DFT results

CdTe (F-43m) with Br replacing 6.25% of the Te atoms (9.0×10²⁰ cm⁻³), r2SCAN+rVV10 cell dimensions of the dopant-free crystal, periodic dopants in the neutral charge state, local point group -43m
functional: r2SCAN meta-GGA
remark: not checked against measurements
⟨d_NN⟩ around Br: 2.898 angstrom
displacement of the Br atom from its ideal lattice site: 0.00 angstrom
mean NN distance d_NN of the replaced atom (undoped host): 2.822 angstrom

wurtzite CdS (P63mc) with Br on 2.78% of the S sites (5.5×10²⁰ cm⁻³), periodic array of neutral dopants, at the undoped r2SCAN+rVV10 lattice, site symmetry 3m
functional: r2SCAN meta-GGA
remark: not checked against measurements
⟨d_NN⟩ around Br: 2.833 angstrom
smallest first-neighbour distance around bromine: 2.826 angstrom
longest first-neighbour distance around the bromine atom: 2.855 angstrom
displacement of the Br atom from its ideal lattice site: 0.01 angstrom
mean NN distance d_NN of the replaced atom (undoped host): 2.534 angstrom